When Cl-decorated O vacancy near the interface of amorphous HfO2 on amorphous InGaZnO4 (d_int = 0.0 Å (in a-HfO2, from interface #1)) is calculated with r2SCAN (remark: one site in one model; shallow levels aren't counted; includes a wider rearrangement of the stack), the only stable charge state within the gap of amorphous InGaZnO4 is 1 e.